r2SCAN-D4//ωB97X-D3(BJ) predicts that gaseous SnCl2(NMe2) (name: dichloro(dimethylamido)tin) (remark: not checked against measurements) has a vertical ionization energy of 8.63 eV, an adiabatic ionization energy of 8.15 eV, a vertical electron affinity of 2.33 eV, an adiabatic electron affinity of 2.89 eV and an anion vertical detachment energy of 3.44 eV. CCSD(T)//ωB97X-D3(BJ) predicts that gaseous TeHCl (name: chlorohydridotellurium) (remark: not checked against measurements) has a vertical ionization energy of 8.94 eV, an adiabatic ionization energy of 8.92 eV, a vertical electron affinity of 0.61 eV and an anion vertical detachment energy of 2.56 eV. PBE0-D3(BJ)//ωB97X-D3(BJ) gives gaseous SiHBr2 (name: dibromosilyl radical) (remark: not checked against measurements) a vertical ionization energy of 8.70 eV, a vertical electron affinity of 1.57 eV, an adiabatic electron affinity of 2.44 eV and an anion vertical detachment energy of 3.10 eV. CCSD(T)//ωB97X-D3(BJ) predicts that gaseous GeCl3 (name: trichlorogermyl radical) (remark: not checked against measurements) has a vertical ionization energy of 9.60 eV, an adiabatic ionization energy of 8.44 eV, a vertical electron affinity of 2.96 eV, an adiabatic electron affinity of 3.85 eV and an anion vertical detachment energy of 4.56 eV. B2GP-PLYP-D3(BJ)//ωB97X-D3(BJ) predicts that gaseous La(CF3)2 (name: bis(trifluoromethyl)lanthanum) (remark: not checked against measurements; the neutral has a lower form) has a vertical ionization energy of 6.11 eV, an adiabatic ionization energy (the cation is rearranged) of 4.26 eV, a vertical electron affinity of 0.86 eV and an adiabatic electron affinity (the anion is rearranged) of 3.03 eV. ωB97M-V//ωB97X-D3(BJ) predicts that gaseous BMe2(NHtBu) (name: (tert-butylamino)dimethylborane) has a vertical ionization energy of 9.28 eV. CCSD(T)//ωB97X-D3(BJ) predicts that gaseous InCl(OEt) (name: chloro(ethoxo)indium) (remark: not checked against measurements) has a vertical ionization energy of 8.45 eV, a vertical electron affinity of 2.39 eV, an adiabatic electron affinity of 3.05 eV and an anion vertical detachment energy of 3.49 eV. CCSD(T)//ωB97X-D3(BJ) gives gaseous BFI2 (name: fluorodiiodoborane) a vertical ionization energy of 9.71 eV. B2GP-PLYP-D3(BJ)//ωB97X-D3(BJ) gives gaseous GaH2(OH2) (name: aquadihydridogallium) (remark: not checked against measurements) a vertical ionization energy of 7.05 eV, an adiabatic ionization energy of 5.71 eV, a vertical electron affinity of 0.08 eV, an adiabatic electron affinity (the anion is in loosely held pieces) of 1.22 eV and an anion vertical detachment energy (the anion is in loosely held pieces) of 2.05 eV. CCSD(T)//ωB97X-D3(BJ) gives gaseous AlMe(SH) (name: methyl(sulfanyl)aluminium) (remark: not checked against measurements) a vertical ionization energy of 7.51 eV, an adiabatic ionization energy of 6.70 eV, a vertical electron affinity of 1.11 eV, an adiabatic electron affinity of 1.49 eV and an anion vertical detachment energy of 1.79 eV. PBE0-D3(BJ)//ωB97X-D3(BJ) predicts that gaseous InMe2(OiPr) (name: isopropoxodimethylindium) (remark: not checked against measurements) has a vertical ionization energy of 8.72 eV, an adiabatic ionization energy of 7.92 eV, an adiabatic electron affinity of 0.55 eV and an anion vertical detachment energy of 1.39 eV. PBE0-D3(BJ)//ωB97X-D3(BJ) gives gaseous AsF3 (name: arsenic trifluoride) a vertical ionization energy of 12.68 eV. CCSD(T)//ωB97X-D3(BJ) predicts that gaseous AlH3(OMe2) (name: (dimethyl ether)trihydridoaluminium) (remark: not checked against measurements) has a vertical ionization energy of 10.03 eV and an adiabatic ionization energy of 8.76 eV. PBE0-D3(BJ)//ωB97X-D3(BJ) predicts that gaseous Sn(OH)(OiPr) (name: hydroxo(isopropoxo)tin) (remark: not checked against measurements) has a vertical ionization energy of 9.17 eV, an adiabatic ionization energy of 8.65 eV, a vertical electron affinity of 0.44 eV, an adiabatic electron affinity of 0.67 eV and an anion vertical detachment energy of 1.02 eV. B2GP-PLYP-D3(BJ)//ωB97X-D3(BJ) gives gaseous Ag(dmae) (name: (2-dimethylaminoethoxo)silver) (remark: not checked against measurements) a vertical ionization energy of 7.59 eV, an adiabatic ionization energy of 7.25 eV, a vertical electron affinity of 0.58 eV, an adiabatic electron affinity (the anion is rearranged) of 0.87 eV and an anion vertical detachment energy (the anion is rearranged) of 1.44 eV. B2GP-PLYP-D3(BJ)//ωB97X-D3(BJ) predicts that gaseous MoBr2 (name: molybdenum dibromide) (remark: not checked against measurements) has a vertical ionization energy of 8.45 eV, an adiabatic ionization energy of 8.31 eV, a vertical electron affinity of 1.89 eV, an adiabatic electron affinity of 2.56 eV and an anion vertical detachment energy of 2.82 eV. r2SCAN-D4//ωB97X-D3(BJ) predicts that gaseous CMe (name: methylcarbon) (remark: not checked against measurements) has a vertical ionization energy of 8.91 eV, an adiabatic ionization energy of 8.64 eV, a vertical electron affinity of 0.37 eV and an anion vertical detachment energy of 0.85 eV. ωB97M-V//ωB97X-D3(BJ) gives gaseous GaH(OH) (name: hydrido(hydroxo)gallium) (remark: not checked against measurements) a vertical ionization energy of 8.30 eV, an adiabatic ionization energy of 7.24 eV, a vertical electron affinity of 1.01 eV, an adiabatic electron affinity of 1.44 eV and an anion vertical detachment energy of 1.90 eV. PBE0-D3(BJ)//ωB97X-D3(BJ) predicts that gaseous TeO2F2 (name: difluorodioxotellurium) (remark: not checked against measurements) has a vertical ionization energy of 12.50 eV, an adiabatic ionization energy of 12.02 eV, a vertical electron affinity of 2.11 eV and an anion vertical detachment energy of 4.99 eV. B2GP-PLYP-D3(BJ)//ωB97X-D3(BJ) gives gaseous [MgF2]2 (name: magnesium difluoride dimer) a vertical ionization energy of 13.00 eV. r2SCAN-D4//ωB97X-D3(BJ) predicts that gaseous InH2(NH3) (name: amminedihydridoindium) (remark: not checked against measurements) has a vertical ionization energy of 6.64 eV, an adiabatic ionization energy of 5.70 eV, a vertical electron affinity of 0.24 eV, an adiabatic electron affinity (the anion is in loosely held pieces) of 0.95 eV and an anion vertical detachment energy (the anion is in loosely held pieces) of 1.79 eV. ωB97M-V//ωB97X-D3(BJ) gives gaseous AsEt2 (name: diethylarsenic) (remark: not checked against measurements) a vertical ionization energy of 7.70 eV, a vertical electron affinity of 0.64 eV, an adiabatic electron affinity of 0.80 eV and an anion vertical detachment energy of 0.83 eV. PBE0-D3(BJ)//ωB97X-D3(BJ) gives gaseous AsH(NHMe)2 (name: bis(methylamino)arsine) (remark: not checked against measurements) a vertical ionization energy of 8.27 eV and an adiabatic ionization energy of 7.70 eV. ωB97M-V//ωB97X-D3(BJ) predicts that gaseous TiI2 (name: titanium diiodide) has a vertical ionization energy of 8.30 eV.